optB88-vdW//rev-vdW-DF2 run on the reaction CH3CH2I* → CH2CH2I* + H* on Ru(0001) precovered with 2.9 PF3 per nm², 1.02 nm² cell (remark: the same calculation in rev-vdW-DF2 missed its lab check on clean surfaces' barriers; the clean surface's value is doubtful) finished: change in transition-state energy from the clean surface, with both energies relative to the gas = 0.73 eV
r2SCAN+rVV10//rev-vdW-DF2 run on the reaction N2O* → NO* + N* on Mo(110) precovered with 8.9 Cl per nm², 1.12 nm² cell (remark: the same calculation in rev-vdW-DF2 missed its lab check on clean surfaces' barriers; the layer rearranges into a higher form than its reference, and a lower one may exist; the clean surface's value is doubtful) finished: change in transition-state energy from the clean surface, with both energies relative to the gas = 1.92 eV
r2SCAN+rVV10//rev-vdW-DF2 run on HCOOH* → COOH* + H* on Ir(211) at a MeCp precoverage of 1.6 nm⁻², slab area 1.82 × 10⁻¹⁴ cm² per cell (remark: the same calculation in rev-vdW-DF2 missed its lab check on clean surfaces' barriers; the clean surface's cell may differ in width; the clean surface's value is doubtful) finished: change in transition-state energy from the clean surface, with both energies relative to the gas = 0.06 eV
optB88-vdW//rev-vdW-DF2 run on reaction Rh(C2H4)2(Cp)* + H* → Rh(C2H4)2* + CpH* on Rh(211) precovered with 11.2 H per nm², slab area 1.78 × 10⁻¹⁴ cm² per cell (remark: the same calculation in rev-vdW-DF2 missed its lab check on clean surfaces' barriers; only an estimate, as no saddle converged; the clean surface's cell may differ in width; the clean surface's value is doubtful; it binds differently on the clean surface) finished: change in transition-state energy from the clean surface, with both energies relative to the gas = 0.85 eV
RPBE//rev-vdW-DF2 run on Al(CH₃)₂Cl* ⟶ Al(CH₃)Cl* + CH₃* on Al/Ni-terminated NiAl(110) with a CO areal density of 8.5 per nm², slab area 0.94 × 10⁻¹⁴ cm² per cell (remark: the barrier may be too high, as the path starts above the reactants' lowest state; it binds differently on the clean surface) finished: change in transition-state energy from the clean surface, with both energies relative to the gas = 1.85 eV